- thermal ALD of MoSi2 on Si-terminated hexagonal MoSi2(10-11) from Mo((CH3)3CN)2(N(CH3)2)2, then SiH3CH3, doses: 10 Pa for 2 s then 100 Pa for 10 s, with 5 s purges: a mean-field microkinetic model on optB88-vdW//rev-vdW-DF2 (worse than guessing on published processes) (remark: this model missed its lab check; growth from the precursor alone may be false; the model has no sink for the precursor's carbon, so any that stays limits growth; saturation is unsure, as dense layers rebuild the surface; no growth of MoSi2, with solid C favoured; that may be false, as this functional puts deposition too far uphill) net Mo deposition per ALD cycle at 200 °C 0.00 atoms/nm², net Si deposition per ALD cycle at 200 °C 0.00 atoms/nm²